{"formula": "TiRu₃Al₂", "sg": "P4/mmm", "case": "neutral titanium on the aluminum site (Ti_Al), 24-atom cell", "xc": "PBEsol", "D(E) averaged from about 0.4 eV below to about 0.4 eV above EF [states/eV per atom]": 0.587}
{"formula": "ZrTaSn₂S₈", "sg": "P2/m", "xc": "HSE06+D3(BJ)", "D(E) averaged from about 0.4 eV below to about 0.4 eV above EF [states/eV per atom]": 0.182}
{"formula": "FrLi₃S₂", "sg": "P3̄m1", "xc": "r2SCAN", "median optical excitation energy [eV]": 6.704}
{"formula": "BaMgAu", "sg": "P-62m", "case": "(10-10) surface, 21.0 Å film", "xc": "HSE06", "electron work function [eV]": 2.24}
{"formula": "trirutile zinc tantalate", "case": "(0 0 1)-oriented surface, 13.7 Å film", "xc": "HSE06", "valence band maximum below the vacuum level [eV]": 8.33}
{"formula": "CsRbPdS₂", "sg": "Imm2", "case": "(1 0 0)-oriented surface, 11.0 Å film", "xc": "HSE06", "calculated Eg [eV]": 1.06}
{"formula": "FeIr4Al3", "sg": "P4/mmm", "case": "neutral Ir vacancy, 32-atom cell, from the pure elements", "xc": "r2SCAN", "defect formation energy [eV]": 1.09}
{"formula": "Hf₃Au₂Al", "sg": "Fd3̄m", "case": "cadmium dopant on a gold site (Cd_Au), 1 in 8", "xc": "HSE06", "remark": "doubtful: it includes the strain energy of another functional's geometry", "substitution energy E_sub [eV]": 1.31}
{"formula": "Y3Sc3In2N8", "sg": "P2/m", "case": "S substituting for N (next to 1 In, 2 Sc and 3 Y), 1 in 16", "xc": "HSE06", "substitution energy E_sub [eV]": 0.90}
{"formula": "LiBa₂AlS₄", "sg": "P2₁/m", "xc": "PBEsol", "lowest zone-center optical phonon frequency (negative if imaginary) [cm⁻¹]": 18.30}
{"formula": "PdPt₇Te₁₂", "sg": "Pm", "xc": "r2SCAN", "D(E) averaged from about 0.4 eV below to about 0.4 eV above EF [states/eV per atom]": 0.311}
{"formula": "Hf₂VC₃", "sg": "I4/mmm", "case": "(1 1 0)-oriented surface, 9.0 Å film", "xc": "PBEsol", "D(E) averaged from about 0.2 eV below to about 0.2 eV above EF [states/eV per atom]": 0.295}